We ran r2SCAN meta-GGA on Li₃SF (space group Pm-3m, no. 221) and found that its shear modulus μ is 47 GPa and its Young's modulus is 110 GPa.

We ran r2SCAN meta-GGA on a (010)-oriented LiZnBeAlS₄ surface (space group Pc, no. 7) and found that its surface energy γ is 0.49 J m⁻².

We ran r2SCAN meta-GGA on IrSiP3 (space group Pc) and found that its formation energy per atom is -0.57 eV per atom.

We ran HSE06 hybrid DFT on ScInHfO₅ (space group Pnma, no. 62) and found that its V/N is 12.5 Å3/atom.

We ran HSE06 hybrid DFT on Mg₂PtO₄ (space group I-42d, no. 122) and found that its computed direct band gap is 3.82 eV.

When Cu₂HfCl₆ (space group R-3, no. 148) is calculated with HSE06+D3, the computed bandgap is 3.56 eV.

We ran HISS on MgIn2SiP4 (space group I-42m) and found that its computed Eg (HISS) is 2.71 eV and its offset of the lowest direct gap above the band gap calculated with HISS is 0.05 eV.

We ran r2SCAN meta-GGA on Mo₃B₄ (space group Immm, no. 71) and found that its density is 8.18 g/cm3, its ΔE vs. competing phases is 61 meV atom⁻¹, its cohesive energy (E_coh) is 6.38 eV per atom and its D(EF) is 0.42 per eV per atom.

When a (20-21)-oriented NbPd₃ surface (space group P6₃/mmc, no. 194) is calculated with DFT (PBEsol), the surface energy γ is 2.18 J m⁻².

When ordered Li₂Te₀.₇₅S₀.₂₅ (space group I4/mmm, no. 139) is calculated with r2SCAN meta-GGA, the total magnetic moment per atom is 0.00 μB per atom.

We ran r2SCAN meta-GGA on CaMgPd (space group Pnma) and found that its computed bandgap is 0.00 eV.

When La₃Bi₅O₈I₄Cl₄ (space group Pmm2, no. 25) is calculated with r²SCAN+rVV10, the bulk modulus is 44 GPa.

When Na₂ZnF₄ (space group Fd-3m, no. 227) is calculated with HSE06 hybrid DFT, the computed bandgap is 7.23 eV.

We ran G0W0 from r²SCAN (with r²SCAN's spin-orbit coupling added) on Sb2O3 (space group Pccn) and found that its computed lowest direct G₀W₀ quasiparticle gap including SOC is 3.50 eV and its computed Eg,dir − Eg (G0W0+SOC) is 0.00 eV.

We ran HSEsol on BaCd₁₈Zn₁₇Se₃₆ (space group I-4, no. 82) and found that its density is 5.53 g/cm3 and its ΔE vs. competing phases is 35 meV atom⁻¹.

We ran r2SCAN meta-GGA on Zr8B5AsN4 (space group P-3m1) and found that its V/N is 12.4 Å3/atom.